| formula | symmetry | theory | formation energy [eV per atom] |
|---|---|---|---|
| Rb2NaTl3Br6 | C2/m | r2SCAN+rVV10 | -1.41 |
| Ir₄PtIn₅ | P4/mmm | r²SCAN | -0.22 |
| NaYMnBr₆ | P3̄1c | r2SCAN+U+rVV10 | -1.76 |
| RhPdPt₂ | P4/mmm | r²SCAN | 0.00 |
| Mg₂RuGa₃ | R3̄m | r²SCAN | -0.32 |
| PdAu₂Ga₆ | Immm | r²SCAN | -0.30 |
| Ba4MgAg | P4/mmm | r²SCAN | -0.10 |
| Ca₃LaRhO₆ | R3̄c | r²SCAN | -2.74 |